First-principles data

We ran r²SCAN on the O self-interstitial in monoclinic HfO2 (charge -2) (remark: such values missed their lab check) and found that its defect-induced change in the 1s binding energy of one oxygen atom 0.0 Å from the center of the defect (initial-state model, relative to the perfect crystal) is -1.35 eV, its defect-induced change in the 1s binding energy of one oxygen atom 2.3 Å from the center of the defect (initial-state model, relative to the perfect crystal) is -0.88 eV, its defect-induced change in the 1s binding energy of one oxygen atom 2.4 Å from the center of the defect (initial-state model, relative to the perfect crystal) is -0.69 eV, its defect-induced change in the 1s binding energy of one oxygen atom 2.5 Å from the center of the defect (initial-state model, relative to the perfect crystal) is -0.60 eV, its initial-state O 1s BE shift vs. pristine bulk (one atom at 2.6 Å from the defect center, lower-valued of 2 distinct environments there) is -0.61 eV and its initial-state O 1s core-level binding energy shift relative to the pristine crystal for an atom 2.6 Å from the defect center (higher value of 2 inequivalent site types at that distance) is -0.46 eV.